DFT results

crystal	system	theory	remark	result
Ga_As near the Al2O3/In0.5Ga0.5As(001) heterointerface on the cation-terminated face	0.7 Å deep in In0.5Ga0.5As from its bottom cation-terminated (001) interface with Al2O3 (interface 2), site with 2 Ga and 2 In nearest neighbors	HISS	one site in one model; includes a wider rearrangement of the stack; the defect moves or rebonds away from this site; not converged with the cell's size; the same calculation in HSE06 missed its lab check	defect transition level (+2/0) above E_V of In0.5Ga0.5As 0.70 eV
In-vacancy defect near the interface of pseudomorphically strained In0.5Ga0.5As on InP(001)	d = 3.7 Å from interface 1 into InP, NN: 4 P	TASK	one site in one model; a metastable level in HSE06; the defect moves or rebonds away from this site; not converged with the cell's size; the same calculation in HSE06 missed its lab check	defect transition level (0/-1) above E_V of In0.5Ga0.5As 0.70 eV; defect transition level (-1/-2) above E_V of In0.5Ga0.5As 0.04 eV